Calculations on rhombohedral TiW$_2$Se$_6$ (space group R$\bar{3}$) with LDA yield a density of states within about 0.2 eV of the Fermi level of 0.410 states/eV per atom.

With LDA+SOC, we obtain for hexagonal TiNbN$_2$ (space group P$\bar{6}$m2) (pressure: 4 GPa) a density of states within about 0.2 eV of the Fermi level of 0.456 states/eV per atom and a mean Fermi velocity of 3.688 10⁵ m/s.

With rev-vdW-DF2, we obtain for Ge2Sc2Te5 (space group R3m) (at 0.5 GPa) a volume of 28.3 Å³/atom.

With MACE-MPA-0 (machine-learned potential), we obtain for monoclinic Mg$_2$Zn$_3$O$_5$ (space group Cm) (biaxial ε$_∥$ = +1.2%, (001) plane) an energy relative to the unstrained cell of 1.573 meV/atom and a mean in-plane stress, positive in tension of 1.673 GPa.

Calculations on rock salt CaSe with GGA-PBE yield a static permittivity of 12.5. Measurements on it find a static permittivity of 7.8.

With WC, we obtain for hexagonal HgZnS$_2$ (space group P6$_3$mc) (+2.4% uniaxial deformation along [11$\bar{2}$0], cell otherwise fixed) an energy relative to the unstrained cell of 3.243 meV/atom and a uniaxial stress, positive in tension of 1.906 GPa.

With r²SCAN, we obtain for tetragonal Nb$_2$Ti$_3$N$_5$ (space group I4/mmm) a density of 6.597 g/cm³, a mean distance to the nearest neighbour of 2.130 Å, a lattice constant a of 3.058 Å, a lattice constant c of 21.51 Å and a mean distance from the Nb site to its 6 nearest neighbours of 2.166 Å.

With GGA-PBE, we obtain for orthorhombic GeSnO$_3$ (space group Amm2) a longest distance from Sn to its first shell of neighbours of 2.189 Å.

With GGA-PBEsol, we obtain for rhombohedral TiMo$_4$ (space group R$\bar{3}$m) (pressure: 4 GPa) a change in volume of -1.785 %.

With PW91, we obtain for rhombohedral PbSiAs$_2$ (space group R3m) a density of states within about 0.2 eV of the Fermi level of 0.471 states/eV per atom.

Calculations on monoclinic Ni$_4$GeSi$_3$ (space group Pm) (biaxial ε$_∥$ = +1.2%, (001) plane) with LDA yield a volume of 11.9 Å³/atom.

With LDA, we obtain for hexagonal CuFeP (space group P$\bar{6}$2m) a net moment of 0.61 μB/atom.